First-principles data

At the HSE06 hybrid DFT level, the oxygen interstitial (O_i) in the vicinity of the SiO2–4H-SiC(1-100) interface (0.1 Å into the amorphous SiO2 from interface 2, bonded to 3 Si at charge +2, bonded to 2 Si at charge -2) (remark: one site in one model; a metastable level; its rebonding leaves an atom further out short of a bond; its depth differs with its charge; this method missed its lab check) shows an E(-1/-2) − E_V in terms of the 4H-SiC valence band edge of 2.80 eV, an E_CBM − ε(-1/-2) in 4H-SiC of 0.34 eV, an E(-1/-2) − E_V, with E_V of amorphous SiO2 of 5.29 eV and an energy from the -1/-2 transition level up to the amorphous SiO2 CBM of 2.18 eV.